Computed values

Q: What does PET-OMat-S (machine-learned potential) give for SnCd2SeS3 (Cm, #8)?
A: The VRH shear modulus G is 13.06 GPa, the polycrystalline Young's modulus (Hill) is 33.43 GPa, the ω_max(Γ) of the simulation cell is 324.2 cm-1, the energy relative to the composition-weighted average of Cd2SnSe4 and Cd2SnS4 in their I-42m forms is 1.421 meV/atom, the VRH Poisson's ratio is 0.280 and the longitudinal sound speed in the polycrystalline material is 3.152 km s⁻¹.

Q: What does PET-OMat-S (machine-learned potential) give for ordered In0.5Ga0.5As (I-42d, #122)?
A: The ΔH_f is -0.28 eV per atom.

Task: estimate the PBEsol result for LuYGe2O7 (C2, #5) (remark: doubtful: the cells may differ in a second way, such as a distortion that only some of them made, so their differences needn't come from the stated change).
Answer: ω_max(Γ) of the simulation cell 907.1 cm-1

Q: What does HSE06 give for LuScIn4S8 (C2/m)?
A: The V/N is 24.0 Å^3/atom.